{"formula": "ZrTiSn2Se8", "sg": "P3m1", "case": "neutral Se vacancy (site 8 of 8), 48-atom cell, from the pure elements", "xc": "DFT (LDA)", "remark": "doubtful: it includes the strain energy of another functional's geometry", "ΔEf [eV]": 3.28}
{"formula": "Ru4FeIr4", "sg": "I4/mmm", "xc": "DFT-HSE06", "calculated bandgap energy [eV]": 0.00}
{"formula": "MoPtNi₂", "sg": "I4/mmm, No. 139", "case": "neutral Ni vacancy (V(Ni)), supercell of 32 atoms", "xc": "vdW-DF-cx", "density of states within about 0.4 eV of the Fermi energy [states/eV per atom]": 0.871}
{"formula": "Zr6PtPd", "sg": "Pm-3", "case": "neutral Pd-on-Zr antisite, 32-atom cell", "xc": "DFT-r2SCAN", "mean radial displacement of the defect's first coordination shell (positive outward) [Å]": -0.033, "displacement d_max of the most displaced host atom [Å]": 0.124}
{"formula": "W₇Co₆", "sg": "R3̄m, No. 166", "case": "(101̄1) surface plane, t_film = 12.2 Å", "xc": "vdW-DF3-opt1", "workfunction [eV]": 4.80}
{"formula": "CaCuAs", "sg": "P6₃/mmc, No. 194", "case": "Ge incorporated on the As sublattice (Ge(As)), 1 out of 8", "xc": "DFT-PBEsol", "remark": "doubtful", "energy of substitution [eV]": 0.94}
{"formula": "Co₃Ga₂", "sg": "P4/mmm, No. 123", "case": "(110) surface plane, t_film = 5.9 Å", "xc": "DFT-HSE06", "remark": "doubtful: it includes the strain energy of another functional's geometry", "specific surface energy [J m-2]": 1.10}
{"formula": "ordered Pb₂BiI₀.₇₅Br₀.₂₅", "sg": "R3̄m, No. 166", "xc": "DFT-PBEsol", "E_form [eV/atom]": -0.28}
{"formula": "TiNb2Ga4", "sg": "I4/mmm", "xc": "HSE12", "density of states within about 0.4 eV of the Fermi energy [states/eV per atom]": 0.232}
{"formula": "Ta2Fe3Co", "sg": "P63/mmc", "case": "(10-10) surface, 4.1 Å film", "xc": "HSE03", "workfunction [eV]": 4.17}
{"formula": "TaNb₂As", "sg": "I4̄, No. 82", "xc": "PET-OMAD-S (machine-learned potential)", "lowest zone-center optical phonon frequency (negative if imaginary) [1/cm]": 42.38}
{"formula": "TiAu₂", "sg": "I4/mmm, No. 139", "case": "W incorporated on the Au sublattice (W(Au)), 1 out of 18", "xc": "DFT-PBEsol", "energy of substitution [eV]": 1.60}